DFT results

BiLaS in P4/nmm, tetragonal, -1.6% biaxial strain in the (001) plane / r²SCAN / volume 27 Å³/atom
TaTiScO₆ in P3̄1c, trigonal / SevenNet-0 (machine-learned potential) / bulk modulus 162 GPa
AlInCo₄Ti₂ in P4/mmm, tetragonal / GGA-PBEsol / energy of formation -0.4 eV/atom
HfTa3Nb4 in Cmmm / GGA-PBEsol / energy of formation 0.0 eV/atom
LiAlSe2 in I-42d, -1.6% uniaxial strain along [100] / HSE / mean electron mass 0.38 m_e
AuK₂Rb₂Br₂Cl in P2/m, monoclinic, +2.4% biaxial strain in the (001) plane / GGA-PBEsol / mean in-plane stress, positive in tension 0.406 GPa
AlRuLa₃ in Fmmm, orthorhombic / PET-OMat-S (machine-learned potential) / lowest optical phonon at the zone centre (negative if imaginary) 42.78 cm⁻¹
dicalcium stannate (Ca₂SnO₄) in I4/mmm, tetragonal / GGA-PBEsol / calculated band gap 2.9 eV; vs experiment: Ca2SnO4 (Pbam): band gap 5.05 eV
La₅BaS₈ in I4̄, tetragonal / BLYP (remark: doubtful: it includes the strain energy of another functional's geometry) / energy of formation -2.2 eV/atom
TiCr2AlC2 in P63/mmc, +2% uniaxial strain along [0001] / MACE-MPA-0 (machine-learned potential) / volume 11 Å³/atom
AuAg in P21/m / HSE / energy of formation -0.1 eV/atom; vs experiment: Ag0.5Au0.5 (alloy, Fm-3m): formation enthalpy -0.95 kcal/mol, or -0.0412 eV/atom (solid solution)
TiNa₂N₂ in P3̄m1, trigonal / r2SCAN+SOC / volume 15 Å³/atom
cobalt disilicide (CoSi₂) in Pnnm, orthorhombic / OFR2 / density of states within about 0.2 eV of the Fermi level 0.361 states/eV per atom / energy relative to the I4/mcm structure 116.7 meV/atom
MoAg₂LiO₃F₃ in R3, rhombohedral / PET-OMat-S (machine-learned potential) / shear modulus (Hill average) 6.18 GPa / Young's modulus (Hill average) 17.90 GPa / elastic constant C11 71.09 GPa / elastic constant C12 41.03 GPa / elastic constant C13 50.09 GPa / elastic constant C33 92.83 GPa
AlZnCo₂Rh₂Ti₂ in Imma, orthorhombic / HSE / density of states within about 0.4 eV of the Fermi level 0.405 states/eV per atom
InGa4AlN6 in Pmm2 / HSE / density 5.914 g/cm³ / mean distance to the nearest neighbour 1.955 Å / lattice constant a 3.215 Å / lattice constant b 3.216 Å / lattice constant c 13.71 Å / mean distance from the N site to its 4 nearest neighbours 1.974 Å
Sc₅PSe₄ in I4/m, tetragonal, +0.8% uniaxial strain along [100] / r²SCAN / volume 20 Å³/atom
Ag₂GeS₂Te in Imm2, orthorhombic, +3% shear strain between [001] and [100] / r²SCAN / energy relative to the unstrained cell 1.198 meV/atom / shear stress 0.524 GPa
CrGeO₃ in Pmma, orthorhombic, spins alternating (100) planes / PBEsol+SOC / net moment 0.0 μB/atom
Pb₃STe₂ in Immm, orthorhombic, -1.5% biaxial strain in the (010) plane / r²SCAN (remark: doubtful) / hole mass (harmonic mean over directions) 0.128 m_e
UFeS3 in Cmcm / r²SCAN / density of states within about 0.2 eV of the Fermi level 0.556 states/eV per atom / spin polarisation near the Fermi level 70.00 % / largest spin moment on one atom 2.072 μB
Co₃Ta in P6₃/mmc, hexagonal / DFT-LDA (remark: doubtful: it includes the strain energy of another functional's geometry) / energy relative to the R-3m structure 6.68 meV/atom
GaScLa₂O₆ in C2/m, monoclinic, on the lattice of La2ScAlO6 / DFT-LDA / calculated band gap 3.9 eV
AlB₃P₃As in Cm, monoclinic / GFN1-xTB (tight binding) / calculated smallest direct gap 0.543 eV